Computed values

P at the Σ7 (321)[-111] symmetric tilt grain boundary in fcc Ir, one solute atom per 0.83 nm² | RPBE (remark: only its sign in r2SCAN was checked against measurements) | Rice-Wang ΔW_sep per solute, most favorable free-surface site on either side of the fracture (< 0 embrittling): -1.68 eV
B at the Σ5 (001) twist grain boundary in bcc Mo, one solute atom per 0.99 nm² | DFT-PBEsol (remark: only its sign in r2SCAN was checked against measurements) | Rice-Wang ΔW_sep per solute, most favorable free-surface site on either side of the fracture (< 0 embrittling): 0.36 eV
Mn-doped Σ9 (114)[1-10] symmetric tilt grain boundary of fcc Cu, A = 1.08 nm² per solute | RPBE (remark: only its sign in r2SCAN was checked against measurements) | Rice-Wang ΔW_sep per solute, most favorable free-surface site on either side of the fracture (< 0 embrittling): 0.20 eV
Sn_Al substitutional defect at the Σ5 (310)[001] symmetric tilt GB in CuAl2 (θ), A = 0.91 nm² per solute | RPBE (remark: not checked against measurements) | Rice-Wang ΔW_sep per solute, most favorable free-surface site on either side of the fracture (< 0 embrittling): -0.80 eV
substitutional W on Si sites at the (113) twin boundary of C54-TiSi2, Γ = 1/0.72 atoms/nm², orthorhombic axes labelled so that a < b < c | RPBE (remark: not checked against measurements; the fracture surfaces are metastable) | Rice-Wang change in work of separation per solute atom, solute left in its as-cleaved position (negative if embrittling): 1.01 eV
Mn at the coincidence interface of Cu(111) with Ti-terminated TiN(111), one solute atom per 0.66 nm², matched at 4:3 surface cells, rotated by 30°, TiN strained by -2.4% and -2.4% | RPBE (remark: the same calculation in r2SCAN missed its lab check; an idealized interface, with no sites tried inside the TiN; the conductor would break within itself first) | ΔW_sep per solute atom (Rice-Wang), solute on the TiN fracture surface, negative for embrittlement: 0.39 eV
Co_Al at the Σ3 (112)[1-10] STGB in CsCl-type RuAl, A = 0.87 nm² per solute | RPBE (remark: not checked against measurements) | Rice-Wang change in work of separation per solute atom, solute left in its as-cleaved position (negative if embrittling): 0.21 eV
Ti segregated to the coincidence interface between Cu(111) and N-terminated wurtzite AlN(000-1), interfacial solute density of one atom per 0.72 nm², 13:9 surface cells in coincidence at 13.9°, AlN side strained by -2.2% and -2.2% | RPBE (remark: the same calculation in r2SCAN missed its lab check; an idealized interface, with no sites tried inside the AlN; the fracture surfaces are metastable; the conductor would break within itself first) | change in ideal work of separation per segregant atom, Rice-Wang thermodynamic model, segregant on the Cu fracture surface (negative if embrittling): 1.51 eV
Hf at the (10-11)[1-210] symmetric tilt grain boundary in hcp Ru, one solute atom per 0.66 nm² | DFT (r2SCAN) (remark: only its sign was checked against measurements) | Rice-Wang change in work of separation per solute atom, solute left in its as-cleaved position (negative if embrittling): -0.32 eV | change in work of separation per unit area (solute left in its as-cleaved position): -0.08 J/m2
Mn substituting for Al at the Σ3 (111)[1-10] symmetric tilt grain boundary in CsCl-type RhAl, one solute atom per 0.61 nm² | DFT-PBEsol (remark: not checked against measurements; the fracture surfaces are metastable) | Rice-Wang ΔW_sep per solute, most favorable free-surface site on either side of the fracture (< 0 embrittling): 0.19 eV
S substituting for Ni at the Σ5 (210)[001] symmetric tilt grain boundary in fluorite NiSi2, one solute atom per 1.30 nm² | RPBE (remark: not checked against measurements; the cut leaves faces that lie above the crystal's plain ones) | Rice-Wang ΔW_sep per solute, most favorable free-surface site on either side of the fracture (< 0 embrittling): -2.22 eV
Cl substituting for Mo at the tetragonal MoSi2(110)/Ti-terminated TiN(111) coincidence interface, interfacial solute density of one atom per 0.71 nm², 4:9 surface cells in coincidence at 0.1°, TiN side strained by 0.9% and 0.6% | RPBE (remark: the same calculation in r2SCAN missed its lab check; an idealized interface, with no sites tried inside the TiN; the conductor would break within itself first) | ΔW_sep per solute atom (Rice-Wang), solute on the TiN fracture surface, negative for embrittlement: -5.08 eV